HSE06 run on o-HfO2 in Pca21, no. 29, Ta-for-Hf substitution adjacent to a Sr-for-Hf substitution, most stable geometry for each charge state (remark: the supercell may bias an open shell's anisotropy; not checked against measurements) finished: dE_f/dε_∥ ((001) biaxial strain, tension positive, charge state -2, E_F = E_VBM) = -230 meV/%, dE_f/dε (uniaxial stress ∥ [100], tensile ε > 0, q = -2, E_F = E_VBM) = -18 meV/%
r2SCAN run on alpha-Al2O3 in R-3c, no. 167, Hf-for-Al substitution adjacent to a Hf-for-Al substitution, most stable geometry for each charge state (remark: the spin is unsure; the supercell may bias an open shell's anisotropy; not checked against measurements) finished: slope of the defect formation energy versus biaxial strain in the (001) plane (tensile positive) for charge state 0 = -529 meV/%, lowest slope of formation energy vs. tensile strain among defect orientations, uniaxial stress along [100], charge 0 = -228 meV/%, dE_f/dε for uniaxial stress ∥ [100] (ε > 0 in tension, q = 0, max. over orientations) = -161 meV/%